Crystal & Space group & System & Method & Result \\
\hline
hexagonal Ti$_6$Ga$_2$As & #189 & lithium on the gallium site, 25% Li substitution & HSE06 & density of states within about 0.4 eV of the Fermi level 0.597 states/eV per atom \\
CsKS2 & Imm2 & - & PBEsol+D3(BJ) & volume 34.4 Å³/atom \\